[transition-state theory on r²SCAN+rVV10] OH-terminated amorphous HfO2 (6.7 OH nm⁻²), reaction O-H* + HfCp2Me2 → O-Hf(C5H5)2Me* + CH4 (HfCp2Me2 = bis(cyclopentadienyl)dimethylhafnium) at a full inhibitor layer of butanethiol (bound by BuSH + OH* → C4H9S* + H2O; 3.3 per nm²), less one molecule per cell,, lateral cell area 1.19 nm², under 10 Pa of gas (remark: not checked against measurements; from a constrained structure, not a true saddle; one patch of a glass that a learned potential made; the top may be a constrained point on the way into the layer; with estimated vibrations): log10 of the net rate per site in s⁻¹, ignoring competing reactions (150 °C) = 1.3, log10 of the net rate per site in s⁻¹, ignoring competing reactions (250 °C) = 0.6, log10 of the net rate per site in s⁻¹, ignoring competing reactions (350 °C) = 0.1
[transition-state theory on ωB97M-V//r²SCAN+rVV10] hydroxylated monoclinic ZrO2 (-111) surface, 4.5 bridging OH/nm², with the reaction product of O-H* + MoOF4 → O-MoOF3* + HF, reaction MoOF3* + H2 → MoHF3(OH)*, lateral cell area 1.33 nm², under 10 Pa of gas (remark: not checked against measurements; includes a rearrangement of the surface; with estimated vibrations): log10 of the rate constant of the reaction from the adsorbed state in s⁻¹ (250 °C) = -1.9
[optB88-vdW//r²SCAN+rVV10] bare (110) face of molybdenum, dicarbonyl(cyclopentadienyl)cobalt adsorbed, lateral cell area: 1.12 nm² (remark: not checked against measurements; a structure isn't fully relaxed; the adsorbed molecule has a nearly broken bond): molecular adsorption energy (negative if bound) = -4.07 eV
[rev-vdW-DF2//r²SCAN+rVV10] Cu(100) surface with a c(2×2) half layer of Cl in fourfold hollows, reaction Mo(CO)6 → Mo(CO)5* + CO* (and then CO leaves to the gas), lateral cell area: 1.01 nm² (remark: not checked against measurements): reaction energy (from the separated reactants to the adsorbed products) = 0.61 eV, reaction energy (from the separated reactants to the separated products) = 0.76 eV, desorption energy of the gaseous product = 0.15 eV